DFT results

Within PBE+D3, P$_2$O$_2$F$_4$ (P2$_1$) is found to have a net magnetic moment of 0.00 μB/atom.
Within r²SCAN, LuZn$_2$GaO$_5$ (P6$_3$/mmc) is found to have a density of 7.02 g/cm³, an energy above competing phases of 35 meV/atom and a cohesive energy of 5.07 eV/atom.
RbLi4AlO4 (C222_1) was studied in r²SCAN, where its density equals 2.96 g/cm³, its energy above competing phases equals 55 meV/atom and its cohesive energy equals 4.45 eV/atom.
Within r2SCAN+U, Ca4MnO5 (Immm) is found to have a formation energy of -3.01 eV/atom.